{"formula": "Mg3Cd3STe5", "sg": "P3m1", "xc": "r2SCAN meta-GGA", "lattice constant a [Å]": 4.524, "lattice constant c [Å]": 22.18}
{"formula": "MgNi2P2", "sg": "I4/mmm, No. 139", "case": "(100) surface, slab thickness = 7.6 Å", "xc": "OFR2", "work function [eV]": 4.39}
{"formula": "La4Rh4InGa", "sg": "C2/m", "xc": "r2SCAN meta-GGA", "formation energy [eV/atom]": -0.82}
{"formula": "MgCd3Te4", "sg": "Pm, No. 6", "case": "In(Cd) defect (site 3 of 3), sublattice concentration 1/12", "xc": "HSE06 hybrid DFT", "remark": "doubtful", "net spin moment of the cell [μB]": 1}
{"formula": "Ca4ZnSn2", "sg": "R-3m", "xc": "vdW-DF3-opt2", "calculated gap between filled and empty levels [eV]": 0.000}
{"formula": "FePd2Cu", "sg": "I4/mmm", "case": "(100) surface, 7.8 Å film", "xc": "PET-OMat-S (machine-learned potential)", "surface energy [J/m2]": 1.67}
{"formula": "Ti2GaN", "case": "(11-20) film, film thickness ~9 Å, plane indexed on the ordered lattice, Zr replacing the outermost Ti atoms", "xc": "DFT (PBEsol)", "mean distance to the nearest neighbour [Å]": 2.203, "height between the outermost atoms [Å]": 7.676, "distance from a replaced site to the nearest atom of the rest of the film [Å]": 2.032}
{"formula": "Au8Ag3In2", "sg": "Cmmm", "case": "(110) surface, 14.0 Å film", "xc": "r2SCAN meta-GGA", "surface energy [J/m2]": 0.80}
{"formula": "Nb12Se3S", "sg": "Fm-3", "xc": "SevenNet-l3i5 (machine-learned potential)", "bulk modulus [GPa]": 192}
{"formula": "AgVF6", "sg": "C2/m, No. 12", "case": "Va(Ag)× defect, cell size N_atoms = 32", "xc": "DFT (PBEsol)", "net spin moment of the cell [μB]": 1, "largest spin moment on one atom [μB]": 0.252}
{"formula": "Mg2Zn3S4Te", "sg": "R3m, No. 160", "case": "(11-20) surface, slab thickness = 5.9 Å", "xc": "DFT (PBEsol)", "calculated smallest direct gap [eV]": 2.393}
{"formula": "MgZn3S4", "sg": "Pmm2, No. 25", "case": "Se(S) defect (next to 2 Mg and 2 Zn), sublattice concentration 1/16", "xc": "DFT (PBEsol)", "substitution energy [eV]": 0.46}
{"formula": "HfZrMoN3", "sg": "P63mc, No. 186", "case": "O(N) defect (next to 3 Hf and 3 Mo), sublattice concentration 1/24", "xc": "HSE06 hybrid DFT", "density of states within about 0.4 eV of the Fermi level [states/eV per atom]": 0.284}
{"formula": "V4Co3Os", "sg": "Im-3m, No. 229", "xc": "PBEsol+DMFT", "largest lasting moment of a d shell in the paramagnet [μB]": 0.897, "largest instantaneous moment of a d shell [μB]": 1.907, "mass enhancement of the quasiparticles": 2.318}
{"formula": "ScPtGaAl", "sg": "Cmc21", "case": "(110) surface, 11.5 Å film", "xc": "r2SCAN meta-GGA", "mean distance to the nearest neighbour [Å]": 2.571, "distance between the film's outermost nuclei [Å]": 10.37, "shortest distance between two atoms [Å]": 2.509}
{"formula": "SrGeN2", "sg": "I-42d, No. 122", "case": "(110) surface, slab thickness = 8.0 Å", "xc": "DFT-LDA", "ionization potential [eV]": 4.33}